Zr4Pd4In2BiSb (#82), +0.5% isotropic strain within the (001) plane | PBEsol | energy relative to the unstrained cell: 0.612 meV/atom | mean in-plane stress, positive in tension: 0.940 GPa
CuAu-type CuGaS2 | PBEsol | elastic constant C13: 74.24 GPa | elastic constant C33: 118.9 GPa | elastic constant C44: 49.59 GPa | Poisson's ratio (Hill average): 0.324 | longitudinal speed of sound in a polycrystal: 5.573 km/s | transverse speed of sound in a polycrystal: 2.846 km/s
CrNiCo4Al2 (#166) | r2SCAN | bulk modulus: 203 GPa
Sc4N (#64) | TM | energy of formation: -0.70 eV per atom